Q: What does PBEsol give for Ga2Sb2PAs3 in Cm (remark: doubtful)?
A: The density of states within about 0.2 eV of the Fermi level is 0.098 states/eV per atom.

Task: estimate the rSCAN result for hexagonal FeTe.
Answer: density of states within about 0.2 eV of the Fermi level 0.862 states/eV per atom, mean Fermi velocity 3.642 10⁵ m/s, spin polarisation near the Fermi level -42.52 % and largest spin moment on one atom 2.374 μB
When FeTe (P4/nmm) is measured, the ordered moment is 2.3 μB (for Fe, approximate).

Q: What does PBEsol give for trigonal RuRhCo2 in P3m1 (ε_biax = +0.75% in the (0001) plane)?
A: The density of states within about 0.2 eV of the Fermi level is 1.059 states/eV per atom, the mean Fermi velocity is 3.620 10⁵ m/s, the spin polarisation near the Fermi level is -8.42 %, the largest spin moment on one atom is 1.677 μB, the energy relative to the unstrained cell is 2.195 meV/atom and the mean in-plane stress, positive in tension is 3.909 GPa.

Q: What does r2SCAN give for L11 NiCu (remark: doubtful)?
A: The density of states within about 0.2 eV of the Fermi level is 0.792 states/eV per atom.